Calculated properties

Crystal & Symmetry & Case & Functional & Theoretical band gap E$_g$ [eV] & expt. \\
\hline
(110) AuInSb surface & F-43m, No. 216 & 11.8 Å thick & HSE06 & 0.0 & - \\
(11-20) α-Ga$_2$O$_3$ surface & R-3c, No. 167 & 7.5 Å thick & HSE06 & 3.4 & bulk Ga2O3 (α, corundum, R-3c): band gap 5.1 eV \\